Computed values

At the r2SCAN+rVV10 level, a single Nb adatom at a densely packed step edge of Pt(100) (remark: the adatom is metastable, as it's lower once it enters or rearranges the surface) shows a distance to the nearest Pt atom (at the step's foot) of 2.49 Å, a Bader charge (at the step's foot) of 1.56 e and a magnitude of its Hirshfeld spin moment (at the step's foot) of 0.00 μB.